First-principles data

Q: What does rev-vdW-DF2 give for Si in a subsurface interstitial site below the N-terminated (10-11) face of TaN in the ε phase (most stable subsurface site at depths of 2.15 to 4.3 Å, 1.2 Si per nm²) (remark: a host atom moved far off its site; metastable, as a structure with a displaced host atom lies over 1 eV lower)?
A: The vibrational frequency of Si in the fixed host (lowest of three modes) is 209 cm⁻¹, the vibrational frequency of Si in the fixed host (middle of three modes) is 471 cm⁻¹ and the vibrational frequency of Si in the fixed host (highest of three modes) is 585 cm⁻¹.

Q: What does rev-vdW-DF2 give for the atomic Si adsorbate on the Al-terminated NiAl (100) facet (lowest-energy site at a coverage of 1.5 Si/nm²)?
A: The vibrational frequency of Si in the fixed host (lowest of three modes) is 236 cm⁻¹, the vibrational frequency of Si in the fixed host (middle of three modes) is 236 cm⁻¹ and the vibrational frequency of Si in the fixed host (highest of three modes) is 256 cm⁻¹.